Calculated properties

monoclinic hafnium dioxide in P2_1/c, monoclinic, Mg–W complex (Mg_Hf–W_Hf), charge -2, spin 1, about C1 symmetry, nucleus: W with 7 O at 1.96 to 2.22 Å, part of the defect and with the most spin / HSE06 hybrid DFT (remark: transition-metal guests' couplings missed their lab check; much of the isotropic part may be the PAW potential's error; the PAW potential made test molecules' isotropic parts too large; the orbital term is left out, and may be large; the isotropic part lacks core polarization; in a test radical the isotropic part was over 25% off the all-electron value) / A_iso(¹⁸³W): -176 MHz
hafnium zirconate in Pc, monoclinic, W–vacancy complex (W_Hf–V_O), polar orthorhombic phase, Hf and Zr in alternate (001) planes, charge 0, spin 1, on the O site with 2 Hf and 2 Zr at a mean 2.19 Å, about C1 symmetry, nucleus: W with 6 O at 2.07 to 2.17 Å, part of the defect and with the most spin / DD-PBE0 on HSE06 geometries (remark: transition-metal guests' couplings missed their lab check; much of the isotropic part may be the PAW potential's error; the PAW potential made test molecules' isotropic parts too large; the orbital term is left out, and may be large; the isotropic part lacks core polarization) / A_iso(¹⁸³W): -171 MHz